Simulation summary

Cu2TeCl6 in R-3 by r2SCAN+rVV10 -> effective mass of electrons in the (001) plane 0.78 m_e, electron effective mass along the c axis 17 m_e
K3Sr2Cl7 in I4/mmm by r2SCAN+rVV10 -> effective mass of electrons in the (001) plane 0.48 m_e, electron effective mass along the c axis 0.58 m_e
Ra2LuO3Cl in P4/nmm by r²SCAN -> effective mass of electrons in the (001) plane 0.50 m_e, electron effective mass along the c axis 2.1 m_e
La3AuSnSe7 in P63 by r2SCAN+rVV10 -> effective mass of electrons in the (001) plane 1.0 m_e, electron effective mass along the c axis 0.58 m_e
Ag7NbS6 in P1 by r²SCAN -> electron effective mass along a direction 10° from [101] 0.23 m_e, me* at 23° from the (010) plane normal 0.27 m_e, electron effective mass along a direction 21° from [10−1] 0.35 m_e
AlVO3 in Pnma by r2SCAN+U -> me* along b 1.4 m_e, electron mass parallel to the a-axis 2.6 m_e, electron effective mass along the c axis 9.1 m_e
Lu2Ta2O7Cl2 in C2/m by r²SCAN -> me* along b 0.72 m_e, electron effective mass along the c axis 1.9 m_e
KLi2BiCl6 in R-3 by r2SCAN+rVV10 -> effective mass of electrons in the (001) plane 0.90 m_e, electron effective mass along the c axis 11 m_e
yttrium oxysulfate (Y2O2(SO4)) in I-42m by r²SCAN -> effective mass of electrons in the (001) plane 0.82 m_e, electron effective mass along the c axis 5.8 m_e
Gd2HgO4 in C2/m by r²SCAN -> effective electron mass at 17° to the a direction 0.81 m_e, me* along b 1.3 m_e, electron effective mass along a direction 17° from the reciprocal axis c* 3.2 m_e
TlCaCo2Br8 in P-1 by r2SCAN+U+rVV10 -> me* at 25° from the (010) plane normal 1.8 m_e, electron effective mass along a direction 14° from [101] 4.5 m_e, effective electron mass at 25° to the a direction 30 m_e